Calculated properties

Compound; Symmetry; System; Theory; Remark; Result
baddeleyite-type HfO2; -; defect pair of a S-for-O substitution and a C-for-O substitution, charge -1, spin 1/2, on the O site with 4 Hf at a mean 2.20 Å and the O site with 3 Hf at a mean 2.08 Å, about C1 symmetry, nucleus: Hf with 6 O at 2.08 to 2.31 Å and 1 C at 2.17 Å, 2.17 Å from the atom with the most spin; PBEsol on HSE06 geometries; this charge is never the stable one; Voronoi spin population of the atom 0.087 electrons
cubic NiSi2; Fm-3m; Sb dissolved, chemical-potential range limited by precipitation of the pure elements or by vacancies forming spontaneously, without other compounds as competing phases; RPBE on r²SCAN geometries; not checked against measurements; "equilibrium activation energy for diffusion by the interstitial mechanism, relative to its most stable site (Ni-rich limit) 5.41 eV; equilibrium activation energy for diffusion by the interstitial mechanism, relative to its most stable site (Si-rich limit) 4.94 eV"
alpha-Al2O3; -; defect pair of an Y-for-Al substitution and an Y-for-Al substitution, minimum-energy configuration at every charge state; HSE06; "the supercell may bias an open shell's anisotropy; not checked against measurements"; "variation in defect formation energy with Fermi level at the top of the valence band, charge state +1, isotropic volume change of -1.5% 614 meV; variation in defect formation energy with Fermi level at the top of the valence band, charge state +1, isotropic volume change of +1.5% -606 meV; strain-induced shift in formation energy under -2% in-plane biaxial strain on (001), q = +1, EF = E_VBM 1781 meV; strain-induced shift in formation energy under +2% in-plane biaxial strain on (001), q = +1, EF = E_VBM -1503 meV; change in defect formation energy at -1% strain under uniaxial stress along [100] for charge state +1, most favorable orientation, Fermi level at the VBM 283 meV; change in defect formation energy at +1% strain under uniaxial stress along [100] for charge state +1, most favorable orientation, Fermi level at the VBM -304 meV"
*CH3C(O)2CHC(CH2)O → *CH3C(O)2CHC(CH)O + *H over Ir(100); -; -; harmonic transition-state theory on optB88-vdW//rev-vdW-DF2; the same calculation in rev-vdW-DF2 missed its lab check on barriers; "base-10 logarithm of the forward reaction rate constant in s⁻¹ at 200 °C 6.7; base-10 logarithm of the forward reaction rate constant in s⁻¹ at 300 °C 7.8; base-10 logarithm of the forward reaction rate constant in s⁻¹ at 400 °C 8.6; log10 of the reverse rate constant in s⁻¹ at 300 °C, per site at unit coverages 7.0"
thermal ALD of W on W(110) from WH2Cp2, then O2, then CH3OH; -; doses: 10 Pa for 2 s then 100 Pa for 10 s then 100 Pa for 10 s, with 5 s purges; a mean-field microkinetic model on RPBE//rev-vdW-DF2 (worse than guessing on published processes); "this model missed its lab check; the precursor already loosens a ligand as it lands; the model has no sink for the precursor's carbon, so any that stays limits growth; saturation is unsure, as dense layers rebuild the surface"; bottom of the ALD process temperature window, scan of 50–400 °C 125 °C
wurtzite AlN; P63mc; Si on Al's site next to Y on Al's site, in its lowest form at each charge; HSE06; not checked against measurements; "lowest eigenvalue of the elastic dipole tensor in charge state 0 (positive for lattice expansion) 12.4 eV; middle principal value of the elastic dipole tensor Pij at q = 0 (positive = expands the crystal) 12.7 eV; highest principal component of the elastic dipole tensor, P_max (charge state 0, positive for expansion of the host) 17.3 eV"
α-quartz SiO2; -; defect pair of a missing Si atom and a P-for-Si substitution, total magnetization (μB): 0 for q = -1, 1 for q = -2; r2SCAN; "a lower electronic state was found; one charge is never the lowest (negative U); one vibration describes it poorly; such barriers missed their lab check, and real ones can be far lower"; electron capture barrier Eb (classical, CCD, initial charge state q = -1) 0.16 eV
amorphous In-Ga-Zn oxide (In:Ga:Zn = 2:1:3); -; "hydroxyl's O at interstitial H (charge -1; with two electrons trapped on metals)"; LAK on r²SCAN geometries; "such values missed their lab check; a learned potential made the glass; most sites may ionize in a larger cell; some sites aren't minima in HSE06; most sites include a lasting rearrangement of the glass; most sites are probably less stable than at charge +1"; ⟨abs(C_Q)⟩ of ¹⁷O over 4 sites bonded to 3 Zn 4.73 MHz
pristine Pt(111); -; "C atom (in CH3In; bonded to 3 H and In) of reacted InMe3 (split into CH3In (on Pt) and 2 × CH3 (on Pt)), coverage 0.94 × 10¹⁴ cm⁻²"; r²SCAN on r²SCAN+rVV10 geometries; other products may be lower; Bader atomic charge q(C) in the electronic ground state -0.36 e
amorphous Ga-Zn oxide (Ga:Zn = 1:5); -; "O atom (bonded to 1 Ga and 2 Zn; 3.04 Å from the defect) at an O vacancy holding one H (charge -1; as H on metal; the missing O was bonded to 4 Zn; nearest metals Zn at 1.9 Å, Zn at 2.0 Å, Zn at 2.1 Å, Zn at 2.2 Å and Zn at 3.4 Å)"; HSE06 on r²SCAN geometries; "such values missed their lab check; a learned potential made the glass; it may ionize in a larger cell; metals trap two of the electrons, and in HSE06 such forms are almost never as stable as charge +1"; ¹⁷O quadrupolar coupling constant C_Q 5.50 MHz
elementary step Rh(CH2CHCH2)(CO)2* → Rh(CH2CHCH2)(CO)* + CO* on Rh(111) in the presence of 7.9 preadsorbed CO per nm²; -; slab cell with a surface area of 1.01 nm²; harmonic transition-state theory on RPBE//rev-vdW-DF2; may be too fast, as any rise to the separated fragments isn't counted; log10 of the reactive uptake coefficient at 300 °C, excluding site blocking by the layer -15.8
β-Si3N4(0001) functionalized with 6.0 NH2 and 6.0 NH per square nanometer; -; "reaction Ta-N-H* + TiCl4 → Ta-N-TiCl3* + HCl (next cycle's ligand exchange; following N-H* + TaCl5 → N-TaCl4* + HCl and then N-TaCl4* + NH3 → N-TaCl3(NH2)* + HCl and then N-TaCl3(NH2)* + NH3 → N-TaCl2(NH2)2* + HCl and then N-TaCl2(NH2)2* + NH3 → N-TaCl(NH2)3* + HCl and then N-TaCl(NH2)3* + NH3 → N-Ta(NH2)4* + HCl; the grafted Ta is bonded to one NH of the surface), A_cell = 1.50 nm²"; HSE06-D3(BJ)//r²SCAN+rVV10; -; "theoretical pre-reaction bandgap of the thin slab with surface states included 4.10 eV; highest occupied orbital energy E_HOMO of the unreacted slab (vacuum level at zero) -4.96 eV; slab LUMO energy relative to vacuum before the reaction step -0.86 eV; theoretical E_LUMO − E_HOMO of the thin slab after the step (surface states counted, any volatile product removed) 2.57 eV; vacuum-aligned highest occupied eigenvalue of the slab in the final state without any gas-phase product -5.68 eV; lowest unoccupied energy level of the product slab with respect to vacuum, without any gaseous by-product -3.11 eV"
the reaction SiH3Cl* → SiH2Cl* + H* on Co/Si-terminated CoSi(100) precovered with 1.9 (Cp) per nm²; -; 1.56 nm² cell; r²SCAN+rVV10//rev-vdW-DF2; "the same calculation in rev-vdW-DF2 missed its lab check on clean surfaces' barriers; the slab's lower magnetic state isn't used"; "ETS − E(separately adsorbed products) 0.72 eV; transition-state energy relative to the gas-phase reactant -1.37 eV"
a-In-Zn-O (cation ratio In:Zn = 5:1); -; "O atom (bonded to 4 In; 3.09 Å from the defect) at interstitial H (charge -1; as a hydroxyl; nearest metals In at 2.5 Å, In at 2.6 Å, In at 2.6 Å, In at 2.8 Å and In at 2.9 Å)"; HSE06 on r²SCAN geometries; "such values missed their lab check; a learned potential made the glass; it may ionize in a larger cell; metals trap two of the electrons, and in HSE06 such forms are almost never as stable as charge +1"; ¹⁷O quadrupolar coupling constant C_Q 3.14 MHz
outward diffusion of N at the Al-terminated NiAl(100) surface; -; 1.5 N atoms/nm², from its most stable site up to 2.15 Å deep to that on the surface; rev-vdW-DF2; not checked against measurements; "effective barrier for the overall process, ZPE not included 0.23 eV; change in the energy barrier on including zero-point energy -0.03 eV; frequency factor at 300 °C 8.8e+12 s⁻¹"
additional palladium atom in the amorphous Ni50Ta50 matrix; -; initial guess: largest voids, structure relaxed, mean across sites; r2SCAN; "not checked against measurements; a learned potential made the glass"; "solution energy relative to bulk Pd 0.28 eV; saddle-point solution energy of the lowest-barrier hop vs. bulk Pd 2.07 eV"
an extra Na atom in amorphous HfO2; -; Fermi level at mid-gap; r2SCAN; "not checked against measurements; a learned potential made the glass"; charge state with the lowest formation energy 1 e
vapor-phase abstraction reaction of Al(C2H5)3 with oxygen atoms producing Al(CH3CH)(C2H5)2 and OH; -; -; ωB97X-D3(BJ); -; "Hirshfeld partial charge on the Al atom of the first product 0.53 e; O–H internuclear separation for the new bond in the second-listed product 0.98 angstrom; Mayer bond order of the new O-H bond in the second product 0.99; Hirshfeld atomic charge of O in the second reaction product -0.17 e"
orthorhombic YF3; Pnma; C-for-Y substitution, Δμi = 0 for all elements, relative to the elemental phases; HSE06; "a hybrid suits this metal reservoir poorly; not checked against measurements"; "formation energy with the Fermi level at midgap 15.18 eV; equilibrium charge state for a mid-gap Fermi level 1 e; energy of formation for net charge +1 with the electron chemical potential at the VBM 10.07 eV; energy of formation for net charge -1 with the electron chemical potential at the VBM 20.50 eV; energy of formation for net charge -2 with the electron chemical potential at the VBM 26.79 eV; energy of formation for net charge -3 with the electron chemical potential at the VBM 33.85 eV"
a-In-Zn-O (cation ratio In:Zn = 2:1); -; "O atom (bonded to 3 In and 1 Zn; 3.21 Å from the defect) at interstitial H (charge -1; as H on metal; nearest metals Zn at 1.6 Å, Zn at 2.2 Å, Zn at 2.7 Å, In at 2.8 Å and Zn at 3.0 Å)"; r2SCAN; "such values missed their lab check; a learned potential made the glass; usually not the lowest form at this charge; includes a lasting rearrangement of the glass"; "¹⁷O quadrupolar coupling constant C_Q -1.51 MHz; EFG asymmetry parameter η 0.61"
O_i in amorphous InGaZnO4 generated with a cooling rate of 3 K/ps; -; site-averaged value; r2SCAN; "a learned potential made the glass; not checked against measurements; it may sooner change its charge at some sites; a lower hop is often missed"; lowest single-hop barrier (charge -2, the spare oxide ion moves on) 0.74 eV
near-interface arsenic vacancy in the Al2O3/Ga-terminated GaAs(001) stack; -; d = 1.7 Å from interface 1 on the GaAs side, upper GaAs (001) face with cation termination contacting Al2O3, 4×Ga coordination; HSE06; "one site in one model; the defect moves or rebonds away from this site"; "net spin moment of the cell at charge +1 0.00 Bohr magnetons; shortest Ga···Ga separation across the vacancy, charge state +1 2.38 angstrom"
one In adatom at the A step of Zn(0001), the step with a square microfacet; -; -; transition-state theory on RPBE with r²SCAN+rVV10's prefactor; "the same calculation in r2SCAN+rVV10 missed its lab check on barriers; only a scale, as the barrier is under 3 kT"; "hopping rate per path along the step edge, at its foot, at 25 °C 1.5e+11 s⁻¹; hopping rate per path along the step edge, at its foot, at 100 °C 2.3e+11 s⁻¹; hopping rate per path along the step edge, at its foot, at 250 °C 3.7e+11 s⁻¹; hopping rate per path along the step edge, at its foot, at 400 °C 4.9e+11 s⁻¹"
polar orthorhombic HfO2 (space group 29) with a cation-site Sn fraction of 6.25%; -; (111) layer under equibiaxial strain of +2%, one Hf30Sn2O64 special quasi-random cell, domain-wall-free switching through Pbcm with oxygen displaced across the cation layers; r²SCAN+rVV10; -; "cell volume per cation at the saddle point 33.25 Å^3; theoretical band gap Eg (at the transition state) 4.23 eV"
amorphous indium gallium zinc oxide with an atomic ratio of In:Ga:Zn = 3:2:1; -; "H atom (of a hydroxyl; nearest O at 0.994 and 1.68 Å; its O has Ga at 2.02 Å (which has 5 O), In at 2.17 Å (6 O), In at 2.21 Å (6 O)) at interstitial H (charge +1; as a hydroxyl; nearest metals Ga at 2.4 Å, Ga at 2.6 Å, Ga at 2.6 Å, In at 2.6 Å and In at 2.9 Å)"; HSE06 on r²SCAN geometries; "such values missed their lab check, which had only other elements; a learned potential made the glass"; "electric quadrupole coupling constant C_Q of the ²H nucleus 0.202 MHz; EFG asymmetry parameter η 0.06"
outward diffusion of H at the TiN(100) surface; -; the most weakly bound atom of an adsorbed layer of 9.8 H atoms/nm² (7 per cell), with the others left on the surface, from its most stable site 2.15 to 4.3 Å deep to that up to 2.15 Å deep, no tunneling; rev-vdW-DF2 + harmonic transition-state theory; not checked against measurements; "log₁₀ rate constant (s⁻¹) at 200 °C 9.4; log₁₀ rate constant (s⁻¹) at 300 °C 10.1; log₁₀ rate constant (s⁻¹) at 400 °C 10.6"
Ru(Me-amd)2(CO)2 adsorbed on Al-terminated RuAl(100); -; Me-amd: N,N'-dimethylacetamidinate; optB88-vdW//rev-vdW-DF2; the same calculation in rev-vdW-DF2 missed its lab check on binding energies; Gibbs adsorption energy within the harmonic approximation at 400 °C and 10 Pa 0.04 eV
vacuum-separated ZrO2 (010) slab containing 6 cation planes and constructed from the non-centrosymmetric orthorhombic structure (space group Pca2_1); -; polar axis ∥ c, adsorbate-free; r²SCAN on r²SCAN+rVV10 geometries; "not checked against measurements; it may have no barrier to the lower form; only metastable"; "surface energy σ (mean of both faces) 1.86 J/m2; E − E(bulk monoclinic P21/c) 569.4 meV per cation; abs(E_vac(top face) − E_vac(bottom face)) 0.00 eV"
slab of Ge(110) whose top-layer atoms are each capped with one F; -; etch step (*Ge)(*GeF)2GeF + H2O(g) → (*Ge)(*GeF)GeF(OH) + *GeHF (H2O breaking the Ge-Ge chain bond), A_cell = 1.36 nm²; r²SCAN+rVV10; -; "vibrational zero-point correction to ΔE‡ with respect to the pre-reaction adsorption complex -0.16 eV; zero-point correction to the barrier measured from the separated reactants -0.06 eV; zero-point energy term in the adsorption energy of the pre-reaction complex 0.11 eV; zero-point vibrational energy (ZPVE) contribution to the reaction energy from isolated reactants to product 0.02 eV"
cubic Y2O3; -; Sb(i) diffusion, path: the lowest for long-range travel, charge -1; PBEsol; "a rival form or path lies close; not checked against measurements"; "lowest eigenvalue of the saddle-point elastic dipole tensor relative to the orientation-averaged ground state (positive for lattice expansion) -14.0 eV; ΔP2 (ΔP1 ≤ ΔP2 ≤ ΔP3), principal values of the saddle-point elastic dipole minus the orientation-averaged ground-state dipole, positive = expansive -1.1 eV; maximum eigenvalue of the elastic dipole difference P_saddle − ⟨Pgs⟩, with ⟨ ⟩ the average over orientations (positive = expansive) 11.6 eV"
CH3CH(CH3)OH* dissociation to CH3CH(CH2)OH* + H* on CH2CHCHCH2/Mo(110) with 1.8 CH2CHCHCH2 species/nm²; -; slab cell with a surface area of 1.12 nm²; r²SCAN+rVV10//rev-vdW-DF2; "the same calculation in rev-vdW-DF2 missed its lab check on clean surfaces' barriers; the layer has a lower arrangement that the search missed; any barrier to entering the layer is left out"; transition-state energy relative to the gas-phase reactant -0.32 eV
conversion of adsorbed N2O to adsorbed N2 plus adsorbed oxygen on Ru(0001) covered beforehand by 2.9 TMM per nm²; -; 1.02 nm² cell, tmm: trimethylenemethane; harmonic transition-state theory on RPBE//rev-vdW-DF2; "the saddle has no imaginary mode on a rigid slab; the saddle is mainly another motion than the bond's breaking; the reactant is unbound in this method, so this means little"; "base-10 logarithm of the forward reaction rate constant in s⁻¹ at 200 °C 12.1; base-10 logarithm of the forward reaction rate constant in s⁻¹ at 300 °C 12.4; base-10 logarithm of the forward reaction rate constant in s⁻¹ at 400 °C 12.5"